Computed values

Formula & Case & Method & Remark & Result \\
\hline
(110) facet of MgF$_2$ & ligand transfer F* + SiCl4 → Cl* + SiFCl3, which hands Cl to a top Mg atom (originally bonded to 5 F), 1.58 nm² cell & HSE06-D3(BJ)//r2SCAN+rVV10 & not checked against measurements; the ligand ends on another atom & energy of the separated products relative to the separated reactants -0.21 eV; product desorption energy 0.26 eV \\
SiH$_3$SiH$_2$SiH$_2$ at Ni-terminated Ni$_2$Si(100) (δ phase, b < a < c axis convention) precovered by 13.4 Si per nm² & 1.05 nm² cell & RPBE//rev-vdW-DF2 & the same calculation in rev-vdW-DF2 missed its lab check on clean surfaces; the surface itself rearranges; an adsorbate has partly split & change in E$_{ads}$ with respect to the pristine surface (positive = less strongly bound) 2.26 eV \\
bare GaN(10-10) & surface Ga atom (bonded to 3 N, and to O of the adsorbate; level with the adsorbate-free surface's top heavy atom) beside intact adsorbed AlMe2(OiPr), coverage 1.01 per nm² & r2SCAN ΔSCF on r2SCAN+rVV10 geometries & its lab check passed, but had no case like this; its calibration, in a metal, may not carry over; at best metastable, as a reacted form is lower & Ga 2p3/2 BE (vs. E$_{vac}$ of the adsorbate-free surface, one-point calibration to experiment) 1121.73 eV \\
the aqueous cleavage of the Al-N bond of Al(OH)F(H2O)-NHAl(OH)2(H2O) (a cluster model of AlN) by H3PO4 & 3 further explicit waters, etchant at 1 mol/L, a path on which the metal first binds the new group & PBE0-D3(BJ)/SMD//B3LYP-D4 & this method missed its lab check; the change with temperature is unreliable; rough, as its top isn't a saddle; the metal has fewer neighbors than in many solids, so may react far more easily than its film; the metal may hold too few waters; ωB97M-V's barriers on metals are below measured ones; forms with a further bridge, which can be much lower, were left out & log10 k (Eyring, per bond, k in s⁻¹, 80 °C, 1 M etchant) 3.9; log10 k (Eyring, per bond, k in s⁻¹, 160 °C, 1 M etchant) 5.7 \\
gaseous SiHBr2 & name: dibromosilyl radical & G0W0@ωB97X-D3(BJ)//ωB97X-D3(BJ) & not checked against measurements & BE of occupied level 7 (levels counted from the highest, degeneracies grouped) 13.5 eV; BE of occupied level 8 (levels counted from the highest, degeneracies grouped) 13.8 eV; BE of occupied level 9 (levels counted from the highest, degeneracies grouped) 17.1 eV; BE of occupied level 10 (levels counted from the highest, degeneracies grouped) 17.7 eV; BE of occupied level 11 (levels counted from the highest, degeneracies grouped) 24.4 eV; BE of occupied level 12 (levels counted from the highest, degeneracies grouped) 25.0 eV \\
the reactant complex of the gas-phase ligand exchange SnH2Cl2 + BH3 → SnH3Cl + BH2Cl & singlet & PW6B95-D3(BJ)//ωB97X-D3(BJ) & not checked against measurements & H$_{rel}$ (298 K, separated reactants as zero) -60.8 kJ mol⁻¹ \\
bare Rh(111) & Si atom (in C3H9Si; bonded to 3 C, and to Rh of the surface) of the adsorbed product of the step SiMe3(NMe2) → SiMe3* + NMe2*, coverage 1.01 per nm² & PBEsol ΔSCF on r2SCAN+rVV10 geometries & not checked against measurements; the product may have lower forms & core-level Si 2p3/2 binding-energy shift (relative to Si bonded to N and 3 C in gaseous SiMe3(NMe2), after adding the adsorbate-free surface's work function) -1.47 eV \\
amorphous In-Zn mixed oxide with a molar In-to-Zn ratio of 1:2 & Zn atom (bonded to 4 O; 3.64 Å from the defect) at an O vacancy holding two H (charge 0; as two H on metals; the missing O was bonded to 2 In and 2 Zn; nearest metals In at 2.1 Å, Zn at 2.2 Å, Zn at 2.4 Å, In at 2.8 Å and Zn at 3.0 Å) & r²SCAN & not checked against measurements; a learned potential made the glass; includes a lasting rearrangement of the glass; with the core hole its sign may differ & initial-state contribution to the Zn 1s binding energy shift from the average over Zn atoms in the defect-free film -0.43 eV; Zn 1s binding energy shift in the initial-state approximation, relative to the same atom without the defect 0.02 eV \\
m-HfO$_2$ & iridium incorporated on the hafnium sublattice (Ir$_{\mathrm{Hf}}$), charge 0, spin 1/2, about C1 symmetry, nucleus: Hf with 7 O at 2.04 to 2.22 Å, 3.18 Å from the atom with the most spin & HSE06 & hardly checked against measurements for such a metal; the isotropic part lacks core polarization & ¹⁷⁷Hf HFC principal value A$_{ii}$ (lowest in magnitude) 18.9 MHz; intermediate-magnitude principal value of the ¹⁷⁷Hf hyperfine tensor 19.7 MHz; principal component of A(¹⁷⁷Hf) with the largest absolute value 22.5 MHz \\
the reactant complex of the gas-phase protolysis MoF5 + CH3OH → Mo(CH3O)F4 + HF & doublet & ωB97X-D3(BJ) & - & entropy with respect to the infinitely separated reactants (298 K, 1 bar) -158.6 J/(mol K); Hirshfeld charge of the first reactant fragment -0.26 e; N$_α$ − N$_β$ on the first reactant fragment 0.99 \\
CH$_2$CCHCCH* → CH$_2$CCHCC* + H* step on the (001) face of Al/Cu-terminated η2-CuAl, indexed with b < c < a & - & rev-vdW-DF2 & - & C–H distance in the transition state, breaking bond 1.57 Å; rigid-slab imaginary frequency at the first-order saddle point, given as a positive number 783 cm-1; q$_{ads}$(TS), net Bader charge -2.59 e; ZPE(TS) − ZPE(reactant state) -0.17 eV \\
gaseous InMe2(SMe) & name: (methanethiolato)dimethylindium & binary-encounter-Bethe (BEB) theory on G0W0 levels//ωB97X-D3(BJ) & not checked against measurements & total ionisation cross section σ$_{ion}$ for 10 eV electrons 0.486 Å²; total ionisation cross section σ$_{ion}$ for 12 eV electrons 1.63 Å²; total ionisation cross section σ$_{ion}$ for 15 eV electrons 3.81 Å²; total ionisation cross section σ$_{ion}$ for 20 eV electrons 8.08 Å²; total ionisation cross section σ$_{ion}$ for 30 eV electrons 13.8 Å²; total ionisation cross section σ$_{ion}$ for 50 eV electrons 18.0 Å² \\
gas-phase proton-transfer ligand exchange between WOF$_4$ and HN(CH$_3$)$_2$ forming WO(N(CH$_3$)$_2$)F$_3$ + HF & - & r2SCAN-D4//ωB97X-D3(BJ) & the same calculation in ωB97M-V missed its lab check on activation energies; the saddle lies below the separated products & ΔH‡(298 K) relative to separated reactants on the singlet surface 20.8 kJ mol⁻¹ \\
bare Cu(111) surface & O atom (bonded to C and Ge) of intact adsorbed Ge(OMe)4, coverage 1.14 per nm² & r2SCAN ΔSCF on r2SCAN+rVV10 geometries & not checked against measurements; at best metastable, as a reacted form is lower & initial-state part of the O 1s shift (relative to O bonded to C and Ge in gaseous Ge(OMe)4, after adding the adsorbate-free surface's work function) 0.10 eV \\
gas-phase abstraction Rh(acac)(cod) + CH3 → Rh(CH3C(O)CHC(CH2)O)(cod) + CH4 & acac: acetylacetonate, cod: 1,5-cyclooctadiene & r2SCAN-D4//ωB97X-D3(BJ) & the same calculation in ωB97M-V missed its lab check on activation energies & ΔH‡(298 K) relative to separated reactants on the doublet surface 21.8 kJ mol⁻¹ \\
an antiparallel bilayer of CdI2-type ZnBr2 on ZrS2 in AbC BaC stacking & sites lettered from the bottom, anions in capitals, strained to a common lattice & rev-vdW-DF2 & not checked against measurements & valence band edge E$_v$ relative to the vacuum above the top surface -6.583 eV; conduction band minimum relative to the top vacuum level -5.383 eV \\